Computed values

Q: What does LDA give for NbNi6Sn [P4/mmm]?
A: The density of electronic states g(E) within roughly 0.2 eV on either side of the Fermi level is 0.613 states/eV per atom.

Task: estimate the HSE06 result for AuSi [Pnma].
Answer: density of electronic states g(E) within roughly 0.2 eV on either side of the Fermi level 0.356 states/eV per atom

Task: estimate the PBEsol result for HfNbO4 [I-4m2] (external pressure of 8 GPa).
Answer: density of electronic states g(E) within roughly 0.2 eV on either side of the Fermi level 0.687 states/eV per atom, intraband plasma frequency ωp (isotropic average) 2.530 eV, basal-plane Drude plasma energy ħω_p 2.942 eV, c-axis unscreened plasma energy 1.374 eV, ρ0λ averaged over transport directions 16.22 10⁻¹⁶ Ω m² and (ρλ)_ab 12.53 10⁻¹⁶ Ω m²

Task: estimate the PBEsol result for TaAgCu2 [Fm-3m].
Answer: density of electronic states g(E) within roughly 0.2 eV on either side of the Fermi level 0.383 states/eV per atom, average Fermi velocity 4.555 10⁵ m/s, Hill shear modulus 63.10 GPa, E_Hill 170.0 GPa, intraband plasma frequency ωp (isotropic average) 4.017 eV and ρ0λ averaged over transport directions 14.97 10⁻¹⁶ Ω m²

Q: What does PBEsol give for CaRh2GaGe [I4mm]?
A: The density of electronic states g(E) within roughly 0.2 eV on either side of the Fermi level is 0.412 states/eV per atom, the Hill shear modulus is 50.31 GPa, the E_Hill is 131.0 GPa, the C11 is 169.3 GPa, the C12 is 85.04 GPa and the C13 is 79.68 GPa.

Task: estimate the SCAN+rVV10 result for WC-type MoN [P-6m2] (+0.75% shear strain between [1-100] and [11-20]).
Answer: density of electronic states g(E) within roughly 0.2 eV on either side of the Fermi level 0.522 states/eV per atom, average Fermi velocity 6.611 10⁵ m/s, energy difference ΔE with respect to the unstrained lattice 0.460 meV atom⁻¹ and shear stress component 1.748 GPa

Q: What does r²SCAN give for ordered W0.4Mo0.6 [I4/mmm]?
A: The density of electronic states g(E) within roughly 0.2 eV on either side of the Fermi level is 0.494 states/eV per atom, the intraband plasma frequency ωp (isotropic average) is 7.787 eV, the basal-plane Drude plasma energy ħω_p is 7.875 eV, the c-axis unscreened plasma energy is 7.607 eV, the ρ0λ averaged over transport directions is 7.521 10⁻¹⁶ Ω m² and the (ρλ)_ab is 7.333 10⁻¹⁶ Ω m².

Q: What does LDA give for SnAuAgIn [I-4m2]?
A: The density of electronic states g(E) within roughly 0.2 eV on either side of the Fermi level is 0.375 states/eV per atom.

Q: What does r²SCAN give for NbTa2MoB4 [Amm2]?
A: The density of electronic states g(E) within roughly 0.2 eV on either side of the Fermi level is 0.294 states/eV per atom.

Task: estimate the SCAN result for MgCo3Al2 [P4/mmm].
Answer: density of electronic states g(E) within roughly 0.2 eV on either side of the Fermi level 0.291 states/eV per atom

Task: estimate the PBEsol result for TiWVC3 [P3m1] ((10-10)-plane biaxial strain: +0.5%).
Answer: density of electronic states g(E) within roughly 0.2 eV on either side of the Fermi level 0.470 states/eV per atom, energy difference ΔE with respect to the unstrained lattice 0.999 meV atom⁻¹ and mean in-plane normal stress in the tension-positive convention 3.276 GPa

Q: What does vdW-DF2 give for D022 Pd3In?
A: The density of electronic states g(E) within roughly 0.2 eV on either side of the Fermi level is 0.418 states/eV per atom and the average Fermi velocity is 6.305 10⁵ m/s.

Q: What does r²SCAN give for InGa2PBi2 [P3m1]?
A: The density of electronic states g(E) within roughly 0.2 eV on either side of the Fermi level is 0.121 states/eV per atom.

Task: estimate the PBEsol result for Au2InBS4 [I-4].
Answer: density of electronic states g(E) within roughly 0.2 eV on either side of the Fermi level 0.052 states/eV per atom

Q: What does r²SCAN give for Mo3As [Pm-3n] (remark: doubtful)?
A: The density of electronic states g(E) within roughly 0.2 eV on either side of the Fermi level is 0.626 states/eV per atom.

Q: What does LDA give for SrAl2H2 [P-3m1]?
A: The density of electronic states g(E) within roughly 0.2 eV on either side of the Fermi level is 0.056 states/eV per atom.

Task: estimate the HSE06 result for ordered Ba0.5Sr0.5 [Cmmm].
Answer: density of electronic states g(E) within roughly 0.2 eV on either side of the Fermi level 0.987 states/eV per atom and average Fermi velocity 3.058 10⁵ m/s

Task: estimate the PBEsol result for Rh2ZnIn [P4/mmm] (+1% biaxial strain in the (110) plane).
Answer: density of electronic states g(E) within roughly 0.2 eV on either side of the Fermi level 0.330 states/eV per atom, average Fermi velocity 5.982 10⁵ m/s, energy difference ΔE with respect to the unstrained lattice 2.989 meV atom⁻¹ and mean in-plane normal stress in the tension-positive convention 3.184 GPa

Q: What does SCAN give for LaPd4Zn [Cmmm]?
A: The density of electronic states g(E) within roughly 0.2 eV on either side of the Fermi level is 0.345 states/eV per atom.

Q: What does r2SCAN+SOC give for TaMoGe2Si2 [C2/m]?
A: The density of electronic states g(E) within roughly 0.2 eV on either side of the Fermi level is 0.264 states/eV per atom.

Task: estimate the vdW-DF-cx result for MoPd8 [I4/mmm].
Answer: density of electronic states g(E) within roughly 0.2 eV on either side of the Fermi level 0.867 states/eV per atom

Task: estimate the SCAN+rVV10 result for Pb2Si3Ge5 [R3m] (on the lattice of Sn2Si3Ge5).
Answer: density of electronic states g(E) within roughly 0.2 eV on either side of the Fermi level 0.114 states/eV per atom

Task: estimate the r2SCAN+rVV10 result for A15 Nb3Bi.
Answer: density of electronic states g(E) within roughly 0.2 eV on either side of the Fermi level 0.366 states/eV per atom

Q: What does PBEsol+SOC give for Ti2Nb4N3 [Cm]?
A: The density of electronic states g(E) within roughly 0.2 eV on either side of the Fermi level is 0.379 states/eV per atom.